First-principles data

| Compound | Symmetry | System | Theory | Bader charge of O (ground state) [e] | Change in the Bader charge of O (from the perfect crystal) [e] |
|---|---|---|---|---|---|
| alpha-quartz SiO2 | P3221 | As on Si's site next to Mg on Si's site, charge -1, atom: O with 1 As at 1.62 Å and 1 Mg at 1.99 Å, 1.6 Å from the defect | r²SCAN | -1.15 | 0.47 |